Calculated properties

[B2GP-PLYP-D3(BJ)//ωB97X-D3(BJ)] gas-phase dissociation HfEt → Hf + C2H5 (remark: not checked against measurements; an atom's spin-orbit lowering may be too small): BDE(0 K) = 2.73 eV
[HSE06 on r²SCAN geometries] a-InGaZnO (In:Ga:Zn = 1:1:4), Ga atom (bonded to 4 O; 3.23 Å from the defect) at an O vacancy holding one H (charge -1; as H on metal; the missing O was bonded to 1 In, 1 Ga and 2 Zn; nearest metals Zn at 1.6 Å, In at 1.6 Å, Zn at 2.1 Å, Zn at 2.4 Å and Ga at 2.9 Å) (remark: such values missed their lab check; a learned potential made the glass; it may ionize in a larger cell; metals trap two of the electrons, and in HSE06 such forms are almost never as stable as charge +1): ⁷¹Ga quadrupolar coupling constant C_Q = -8.2 MHz
[HSE06 on r²SCAN geometries] gallium zinc oxide (amorphous, 1 Ga per 5 Zn), Ga atom (bonded to 4 O; 3.69 Å from the defect) at an O vacancy holding two H (charge 0; as two H on metals; the missing O was bonded to 2 Ga and 1 Zn; nearest metals Ga at 1.7 Å, Zn at 1.9 Å, Ga at 2.9 Å, Zn at 3.4 Å and Zn at 3.6 Å) (remark: such values missed their lab check; a learned potential made the glass; includes a lasting rearrangement of the glass): ⁷¹Ga quadrupolar coupling constant C_Q = 21.4 MHz
[r²SCAN with semicore states] a-InGaZnO (In:Ga:Zn = 5:1:6), In atom (bonded to 6 O at 2.12 to 2.52 Å), defect-free, melt-quenched sample 1 (remark: such values missed their lab check, which had only other elements; a learned potential made the glass): ¹¹⁵In quadrupolar coupling constant C_Q = -216 MHz
[RPBE] the (102)[010] symmetric tilt grain boundary in C11b MoSi2 (remark: not checked against measurements; a lower structure may exist): γGB = 1.848 J m-2
[rev-vdW-DF2//r²SCAN+rVV10] Cl-covered Si(110), reaction H2(g) + Cl* → H* + HCl(g) (exchange with a surface group; the two bonds swap partners) at a surface Si atom, surface cell area 1.25 nm² (remark: not checked against measurements; includes the strain of a crowded layer): adsorption energy before reaction (negative if bound) = -0.04 eV, overall reaction energy, from separated reactants to separated products = 0.30 eV, energy of the adsorbed products relative to the separated reactants, before desorption = 0.09 eV, desorption energy E_des (gaseous product) = 0.21 eV
[rev-vdW-DF2] α-cristobalite SiO2(101) with 4.9 single silanols per nm², band of the C-N stretch of N bonded to C and Mo (mixed with the skeletal bend at C bonded to three C and N; Mo-N stretch of N bonded to C and Mo; one mode per cell) at the reacting site after the step O-H* + Mo(NtBu)2(NMe2)2 → O-Mo(NtBu)2(NMe2)* + HNMe2, 1.6 nm² cell (remark: such values missed their lab check in r2SCAN+rVV10; the product may have lower forms): ν̃_harm = 1232 1/cm
[RPBE] Zn-doped Σ19 (116)[1-10] symmetric tilt grain boundary in bcc Mo, one solute per 0.61 nm² of boundary area (remark: only its sign in r2SCAN was checked against measurements): change in Griffith work of interfacial separation per solute atom (Rice-Wang, negative if embrittling), solute at the energetically preferred site on either fracture surface = -0.93 eV
[harmonic transition-state theory on optB88-vdW//rev-vdW-DF2] H atom transfer from adsorbed SiH2F to the Si-terminated Mo5Si3(110) surface, leaving SiHF* (remark: the same calculation in rev-vdW-DF2 missed its lab check on barriers; the barrier may be too low, as DFT didn't follow the whole path): log10 of the forward rate constant in s⁻¹ at 200 °C = 6.0, log10 of the forward rate constant in s⁻¹ at 300 °C = 7.2, log10 of the forward rate constant in s⁻¹ at 400 °C = 8.0, log10 of the reverse reaction rate per site in s⁻¹ at unit coverages and 300 °C = 6.5
[DFT-HSE06] BN (F-43m), C on N's site, in its lowest form at each charge (remark: not checked against measurements): variation in defect formation energy with Fermi level at the top of the valence band, charge state -1, isotropic volume change of -1.5% = 82 meV, variation in defect formation energy with Fermi level at the top of the valence band, charge state -1, isotropic volume change of +1.5% = -81 meV, strain-induced change in formation energy of the defect in charge state -1 with the Fermi level at the valence band maximum, most favourable orientation, (001) biaxial strain of -2% = 63 meV, strain-induced change in formation energy of the defect in charge state -1 with the Fermi level at the valence band maximum, most favourable orientation, (001) biaxial strain of +2% = -352 meV, change in defect formation energy at -1% strain under uniaxial stress along [110] for charge state -1, most favorable orientation, Fermi level at the VBM = -10 meV, change in defect formation energy at +1% strain under uniaxial stress along [110] for charge state -1, most favorable orientation, Fermi level at the VBM = -90 meV
[DFT-r2SCAN] WAl12 (Im-3): cell length a = 7.542 Å; vs expt.: a = 7.58 Å (WAl12 type)
[DFT-PBEsol] polar Pca2₁ phase of Hf0.5Zr0.5O2 with 6.25 cat.% Sc and compensating vacancies on 1.56% of O sites, Hf15Zr15Sc2O63 SQS (one configuration), (111) film strained biaxially by -2%, collective polarization reversal, o-t-o path (remark: the same calculation in r2SCAN+rVV10 missed its lab check; real films switch at far lower fields): intrinsic coercive field from the maximum slope of the switching path, forward = 10.0 MV/cm, intrinsic coercive field from max. dE/dP along the path, backward switching = 8.8 MV/cm
[ωB97X-D3(BJ)] the gas-phase ligand exchange CuCl + SiH2Cl2 → CuH + SiHCl3: newly formed Cu–H bond distance in product 1 = 1.49 Å, Cu–H Mayer bond order in the first product (new bond) = 1.02, partial atomic charge (Hirshfeld) on Cu in product 1 = 0.20 e, r_Si–Cl (new bond in product 2) = 2.03 Å, Si-Cl Mayer BO (bond formed, product 2) = 1.22, q(Si) (Hirshfeld, second product) = 0.35 e
[r²SCAN+rVV10] Cu(100) surface carrying 7.9 adsorbed oxygen atoms per nm², with no termination before adsorption, reaction O(g) → O(surface), surface unit cell of 1.01 nm² (remark: this method missed its lab check): average ΔE of reaction over the coverage range from zero to the present coverage = -4.90 eV
[PBE0-D3(BJ)//ωB97X-D3(BJ)] the gas-phase dissociation MoF2(OH) → MoF2 + OH (remark: not checked against measurements): BDE(0 K) = 4.34 eV
[r²SCAN-D4/SMD//B3LYP-D4 with no outer waters] ligand substitution [Zn(NO3)(H2O)5]⁺ + NO3⁻ → [Zn(NO3)2(H2O)4] + H2O in aqueous solution, ligand, in any protonation state: nitrate (remark: the same calculation in ωB97M-V/SMD missed its lab check; the method's mean absolute error on like measurements is 8.8 log units): log10 of the association constant at 25 °C = 1.6
[ωB97M-V//ωB97X-D3(BJ)] reaction Rh(CH2CHCH2)(CO)2(g) + SiH3N(CH3)2(g) → Rh(N(CH3)2)(CO)2(g) + SiH3CH2CHCH2(g) (ligand exchange) (remark: not checked against measurements): enthalpy of reaction at 298 K = 152.3 kJ mol⁻¹, Gibbs free energy of reaction at 100 °C and 1 bar = 145.4 kJ mol⁻¹, Gibbs free energy of reaction at 200 °C and 1 bar = 144.0 kJ mol⁻¹, Gibbs free energy of reaction at 300 °C and 1 bar = 142.7 kJ mol⁻¹, Gibbs free energy of reaction at 400 °C and 1 bar = 141.4 kJ mol⁻¹
[DFT-HSE06] C (Fd-3m), Os on C's site, net spin 1 μB at charge +1 and 0 μB at charge 0 (remark: such values missed their lab check): ΔE_rel at q = +1, initial geometry q = 0 = 0.05 eV, mean number of phonons emitted (Huang–Rhys factor) on relaxing in charge state +1 from the charge 0 geometry = 0.50, effective phonon energy at charge +1, +1/0 configuration coordinate = 92 meV, ΔE_rel at q = 0, initial geometry q = +1 = 0.05 eV, mean number of phonons emitted (Huang–Rhys factor) on relaxing in charge state 0 from the charge +1 geometry = 0.52, effective phonon energy at charge 0, +1/0 configuration coordinate = 98 meV
[r²SCAN+rVV10] Si4O5N2 with an amorphous structure, one triplet O2 molecule, most favorable site in one cell, center to nearest glass atom 2.77 Å before insertion, shortest contact after insertion 2.81 Å for O–O (remark: not checked against measurements; a learned potential made the glass; the search can miss sites where the gas takes an electron or reacts): solution energy (relative to the free gas, negative if bound) = -0.22 eV, ZPE correction to the solution energy = 0.03 eV
[ωB97M-V//ωB97X-D3(BJ)] gas-phase dissociative ionization e⁻ + Si(NMe2) → Si⁺ + NMe2 + 2 e⁻ (remark: not checked against measurements): minimum energy thermochemically required for the reaction at 0 K = 11.83 eV
[CCSD(T)//ωB97X-D3(BJ)] vapor-phase elimination of atomic H from GeH2(OH) to give GeH(OH) (remark: not checked against measurements): BDE(0 K) = 1.78 eV
[a mean-field microkinetic model on RPBE//rev-vdW-DF2 (worse than guessing on published processes)] thermally activated ALD of Ir on the (111) face of iridium by dosing bis(ethene)(cyclopentadienyl)iridium, then CH3CH2I and finally H2 in each cycle, doses: 10 Pa for 2 s then 100 Pa for 10 s then 100 Pa for 10 s, with 5 s purges (remark: this model missed its lab check; the model has no sink for the precursor's carbon, so any that stays limits growth; no growth of Ir; that may be false, as this functional puts deposition too far uphill): net Ir growth per cycle at 100 °C = 0.00 atoms/nm²
[ωB97M-V without VV10//ωB97X-D3(BJ)] gaseous ReH, name: rhenium monohydride: μ = 1.36 D
[scalar-relativistic r²SCAN] single gas-phase pair of neutral Mg atoms, lowest-energy state found, separate α and β spatial orbitals: ⟨S²⟩ value at R = 0.35 Å = 0.00, ⟨S²⟩ value at R = 0.4 Å = 0.00, ⟨S²⟩ value at R = 0.45 Å = 0.00, ⟨S²⟩ value at R = 0.5 Å = 0.00, ⟨S²⟩ value at R = 0.6 Å = 2.04, ⟨S²⟩ value at R = 0.7 Å = 2.01